Computed values

delta-AuSn by r2SCAN + spin-orbit coupling (remark: not checked against measurements) -> Fermi surface area (both spin channels included) 26.6 Å⁻², ⟨vF⟩ 12.0 ×10⁵ m/s, electronic density of states at the Fermi energy, N(EF) 0.328 states/(eV atom)
bismuth-doped germanium (Fd-3m) with a substitutional dopant concentration of 6.8×10²⁰ cm⁻³ (1.56 at.%), periodically doped with neutral impurities, r2SCAN cell parameters from before doping, excluding SOC, CB edge read at the L point by HSE06 on r2SCAN geometries (remark: not checked against measurements; the sampled k-points may miss some valleys) -> EF − EC 0.399 eV
InGaZnO4 (amorphous, low density, 5.53 g/cm³), In atom (neighbours O at 2.06, 2.07, 2.07 and 2.08 Å; nearest metal In at 3.26 Å; 2.54 Å from the defect) at an O vacancy (charge +1; the missing O was bonded to 4 In; nearest metals In at 2.2 Å, In at 2.3 Å, In at 2.5 Å, In at 2.5 Å and Ga at 3.5 Å) by HSE06 on r2SCAN geometries (remark: not checked against measurements; a learned potential made the glass; this method's Ga and In couplings were 30 to 70% too small in two measured radicals; the isotropic part lacks core polarization; this form is never the stable one in HSE06) -> isotropic hyperfine constant A_iso of ¹¹⁵In 58.4 MHz, principal hyperfine parameter Aii of ¹¹⁵In (smallest in magnitude) 56.6 MHz, ¹¹⁵In hyperfine coupling tensor principal component (intermediate in magnitude) 57.4 MHz, A_max(¹¹⁵In) (hyperfine principal value of largest magnitude) 61.2 MHz
bixbyite indium(III) oxide (space group Ia-3), Sc-for-In substitution (Sc_In), charge +1, spin 1/2, on the In site with 6 O at a mean 2.19 Å, about C1 symmetry, nucleus: In with 6 O at 2.12 to 2.21 Å, 2.21 Å from the atom with the most spin by DD-PBE0 on HSE06 geometries (remark: the isotropic part lacks core polarization) -> Fermi contact hyperfine parameter a of ¹¹⁵In -128 MHz, axial component of the ¹¹⁵In hyperfine tensor, (A∥ − a_iso)/2 -3.65 MHz